Calculated properties

When the reaction Al-N + HBr → Al-Br + H-N of one molecule with one Al-N bond in AlN (amorphous) (for one representative 1.87 Å Al–N bond, attacked Al coordinated by 4 N, leaving N by 3 Al, at 110° and 114° to the breaking bond) is calculated with PBE0-D3(BJ) on r2SCAN+rVV10 geometries (remark: a learned potential made the glass; the molecule falls apart with no barrier; the attacked bond doesn't fully break), the calculated gap of the cell at Γ (in the product) is 4.13 eV. When gaseous F2 (10 Pa mixed with 100 Pa of N2) is calculated with unimolecular rate theory on PBE0-D3(BJ) (remark: the same calculation in ωB97M-V missed its lab check on main-group rates), the log10 of an upper bound on the total one-step unimolecular decomposition rate in s⁻¹ (100 °C) is -12.0, the log10 of an upper bound on the total one-step unimolecular decomposition rate in s⁻¹ (200 °C) is -8.1, the log10 of an upper bound on the total one-step unimolecular decomposition rate in s⁻¹ (300 °C) is -5.5, the log10 of an upper bound on the total one-step unimolecular decomposition rate in s⁻¹ (400 °C) is -3.7 and the temperature at which an upper bound on the total one-step unimolecular decomposition rate reaches 0.01 s⁻¹ is 530 °C. When P42/nmc-phase ZrO2 whose cation sites are 6.25% Gd and whose O sites are 1.56% vacant, the vacancies compensating the dopant (Zr30Gd2O63 SQS supercell, one configuration, matched to the polar phase's (111) plane at 0% biaxial strain, own lowest-energy orientation) is calculated with HSE06 on r2SCAN+rVV10 geometries (remark: not checked against measurements; 4f levels left out), the highest filled level relative to the polar Pca21 film's (aligned at the anions) is -0.15 eV and the lowest empty level relative to the polar Pca21 film's (aligned at the anions) is 0.46 eV. We ran r²SCAN on a Ga atom (with a share of the trapped electrons; neighbours O at 1.88, 1.88 and 1.90 Å; nearest metal In at 2.77 Å; 1.32 Å from the defect) at an O vacancy (charge 0; the missing O was bonded to 2 In, 1 Ga and 1 Zn; nearest metals Ga at 1.3 Å, In at 2.0 Å, In at 2.4 Å, Zn at 2.5 Å and In at 3.5 Å) in amorphous In-Ga-Zn-O (In:Ga:Zn = 4:1:1) (remark: not checked against measurements; a learned potential made the glass; with the core hole its sign may differ) and found that its initial-state Ga 1s binding-energy shift (relative to its element's mean in the defect-free film) is 0.54 eV and its initial-state Ga 1s binding-energy shift (relative to the same atom without the defect) is 0.23 eV. We ran harmonic transition-state theory on optB88-vdW//rev-vdW-DF2 on the elementary step CH3C(CH)C(CH2)CH3* + O* → CH3C(CH)C(CH)CH3* + OH* on Ru(10-11) (remark: the same calculation in rev-vdW-DF2 missed its lab check on barriers) and found that its log10 of the forward rate constant in s⁻¹ (200 °C, per site at unit coverages) is 0.6, its log10 of the forward rate constant in s⁻¹ (300 °C, per site at unit coverages) is 2.9, its log10 of the forward rate constant in s⁻¹ (400 °C, per site at unit coverages) is 4.5 and its log10 of the backward rate constant in s⁻¹ (300 °C, per site at unit coverages) is 3.1. When alumina [R-3c] (corundum-type, under pure shear stress along [0-111] on (01-12)) is calculated with PBEsol, the true shear stress (at 18.8% shear strain) is 29.5 GPa, the true shear stress (at 19.2% shear strain) is 29.3 GPa, the true shear stress (at 20.1% shear strain) is 28.6 GPa and the true shear stress (at 21% shear strain) is 15.8 GPa. When the gas-phase reaction Mo(MeCp)(CO)2(NO) + Si(NH2)4 → Mo(NH2)(CO)2(NO) + Si(NH2)3(cyclo[C(CH3)CHCHCHCH]) (second reactant: a molecular model of an amino group; surface modeled: silicon nitride) is calculated with ωB97M-V//ωB97X-D3(BJ) (remark: not checked against measurements; another of the model's groups binds in the highest saddle, which may lie too low), the transition-state enthalpy at 298 K (relative to the separated reactants, singlet path, step 1 of 2) is 154.7 kJ/mol. When acetic acid adsorbed on a-Ta2O5 slab with 4.7 surface OH per nm² (A = 1.27 nm², P = 10 Pa) is calculated with transition-state theory on optB88-vdW//r2SCAN+rVV10 (remark: not checked against measurements; one patch of a glass that a learned potential made; the slab has a lower form), the log10 of the equilibrium fractional coverage by the intact molecule, ignoring reactions (250 °C) is 0.0. When an O atom (bonded to 1 In, 1 Ga and 2 Zn; 2.81 Å from the defect) at an O vacancy (charge +2; the missing O was bonded to 1 In and 3 Zn; nearest metals Zn at 2.2 Å, In at 2.4 Å, Zn at 2.8 Å, Ga at 3.0 Å and Zn at 3.0 Å) in amorphous In-Ga-Zn-O (In:Ga:Zn = 1:3:6) is calculated with r²SCAN (remark: such values missed their lab check; a learned potential made the glass), the quadrupole coupling C_Q of ¹⁷O is -2.95 MHz and the field-gradient asymmetry η is 0.88. When lone copper atom on a free-standing one-layer InSe membrane with one missing Se atom in the top face is calculated with RPBE on r2SCAN+rVV10 geometries (remark: the same calculation in r2SCAN+rVV10 missed its lab check), the binding energy (at its deepest site, against the free atom, positive if bound) is 1.91 eV, the energy relative to the free atom (at the transition state for passing through) is -0.91 eV, the energy relative to an adatom on the pristine sheet (at its deepest site) is -1.14 eV and the energy relative to an adatom on the pristine sheet (at the transition state for passing through) is -0.14 eV. We ran r2SCAN-D4//ωB97X-D3(BJ) on the gas-phase dissociative electron attachment e⁻ + AlH(NHMe) → Al(NHMe) + H⁻ (remark: not checked against measurements) and found that its thermochemical threshold energy at 0 K is 1.34 eV. When vacancy-compensated Sc-doped Pca2₁ ZrO2, Sc on 6.25% of cation sites and vacancies on 1.56% of O sites ((001) layer under equibiaxial strain of +1%, one Zr30Sc2O63 special quasi-random cell, domain-wall-free polarization reversal through the tetragonal phase) is calculated with r2SCAN+rVV10 (remark: this method missed its lab check; real films switch at far lower fields), the intrinsic coercive field from the path's steepest slope (forward) is 8.4 MV/cm and the intrinsic coercive field from the path's steepest slope (backward) is 7.7 MV/cm. When an In atom (bonded to 5 O; to 6 O without the defect; 3.85 Å from the defect) at an O vacancy holding one H (charge -1; as H on metal; the missing O was bonded to 1 In, 1 Ga and 2 Zn; nearest metals Zn at 1.9 Å, Zn at 1.9 Å, In at 2.5 Å, Ga at 2.9 Å and In at 3.4 Å) in amorphous In-Ga-Zn-O (In:Ga:Zn = 1:1:2) is calculated with r²SCAN (remark: such values missed their lab check, which had only other elements; a learned potential made the glass; it may ionize in a larger cell; metals trap two of the electrons, and in HSE06 such forms are almost never as stable as charge +1; includes a lasting rearrangement of the glass), the quadrupole coupling C_Q of ¹¹⁵In is -236 MHz and the field-gradient asymmetry η is 0.50. When splitting of adsorbed cyclo[CH(SiH)CHCHCHCH] into adsorbed Cp and adsorbed SiH on the Co/Si-terminated (100) facet of CoSi is calculated with RPBE//rev-vdW-DF2 (remark: not checked against measurements), the reaction energy (each species adsorbed separately) is 0.18 eV. When Rh(acac)(CO) adsorbed on Rh(211) (acac: acetylacetonate) is calculated with r2SCAN+rVV10//rev-vdW-DF2 (remark: the same calculation in rev-vdW-DF2 missed its lab check; the slab's lower magnetic state isn't used), the formation energy (against Rh(s), CH4(g), H2O(g) and H2(g)) is 5.25 eV. When the reaction Mg* + F* + SiCl4(g) → MgCl* + SiFCl3(g) at a top Mg atom (originally bonded to 5 F) on MgF2(110) surface (surface unit cell of 1.58 nm²) is calculated with rev-vdW-DF2//r2SCAN+rVV10 (remark: not checked against measurements; a state may be metastable), the reaction energy of the ligand's uptake is 0.43 eV.